Simulation summary

When a ZnTi₂O₂(AsO₄)₂(100) slab (space group P2₁/c, no. 14) (against: Si) is calculated with band alignment (HSE06, as a correction to r2SCAN+rVV10) (remark: about 0.4 eV less on a face of like energy), the HSE06 valence band offset Ev(Si) − Ev(material) for the most stable surface is 3.63 eV.